Simulation summary

formula	case	method	remark	result
amorphous HfO2 with 6.7 OH/nm²	reaction O-H* + Hf(OiPr)4 → O-Hf(OiPr)3* + iPrOH (Hf(OiPr)4 = tetraisopropoxohafnium) at a full inhibitor layer of aniline (bound by aniline + OH* → C6H6N* + H2O; 4.2 per nm²), less one molecule per cell,, A = 1.19 nm² per cell	ωB97M-V//r2SCAN+rVV10	not checked against measurements; from a constrained structure, not a true saddle; one patch of a glass that a learned potential made; the true top may be higher	transition-state energy (relative to the separated reactants) -0.14 eV; shift of the transition-state energy by the inhibitor (inhibited less uninhibited surface, each at its best site) 2.60 eV
TiN(111), with a full layer of O in the places of the next N, and H on one O in three	Mo(C6H6)2 adsorbed, 0.93 nm² cell	optB88-vdW//r2SCAN+rVV10	not checked against measurements; a structure isn't fully relaxed	molecular adsorption energy (negative if bound) -1.11 eV
amorphous SiO2 with 4.1 OH/nm²	bis(1-dimethylamino-2-propoxo)copper adsorbed on a full inhibitor layer of (dimethylamino)trimethylsilane (bound by SiMe3(NMe2) + H* → SiC3H9* + C2H7N; 2.8 per nm²), less one molecule per cell,, A = 1.45 nm² per cell	rev-vdW-DF2//r2SCAN+rVV10	not checked against measurements; one patch of a glass that a learned potential made; the slab has a lower form	molecular adsorption energy (negative if bound) -0.97 eV
bare Cu(111)	reaction [C6H6N]* + TiI4 → I* + [C6H6N]TiI3 at a full inhibitor layer of aniline (bound by aniline → C6H6N* + ½ H2; 5.4 per nm²), less one molecule per cell,, 1.48 nm² cell, gas at 10 Pa	transition-state theory on r2SCAN+rVV10	not checked against measurements; a lower path may exist; from a constrained structure, not a true saddle; with estimated vibrations	log10 of the prefactor of the reaction from the adsorbed state in s⁻¹ (400 °C) 13.1; log10 of the rate constant of the reaction from the adsorbed state in s⁻¹ (400 °C) -4.3
tungsten (110) surface with an ordered (2×1) oxygen adlayer in three-fold hollows at half-monolayer coverage	reaction [C6H6N]* + HfCl4 → Cl* + [C6H6N]HfCl3* at a full inhibitor layer of aniline (bound by aniline → C6H6N* + ½ H2; 3.5 per nm²), less one molecule per cell,, A = 1.70 nm² per cell	rev-vdW-DF2//r2SCAN+rVV10	not checked against measurements; other bonds change too	reaction energy (from the separated reactants to the adsorbed products) -1.48 eV; reaction energy (from the separated reactants to the separated products) 0.67 eV
clean Ru(0001)	reaction [C3H4F3S]* + HfCl4 → Cl* + [C3H4F3S]HfCl3 at a full inhibitor layer of CF3C2H4SH (bound by CF3C2H4SH → C3H4SF3* + ½ H2; 5.7 per nm²), less one molecule per cell,, supercell area 1.57 nm², p_gas = 10 Pa	transition-state theory on rev-vdW-DF2//r2SCAN+rVV10	not checked against measurements; from a constrained structure, not a true saddle; the products lie above the transition state; the reference layer relaxed to a lower form; the top may be a constrained point on the way into the layer; with estimated vibrations	Arrhenius activation energy of the reaction from the adsorbed state (250 °C) 0.80 eV; log10 of the rate constant of the reaction from the adsorbed state in s⁻¹ (250 °C) 4.7; log10 of the reaction probability per collision (250 °C) -10.3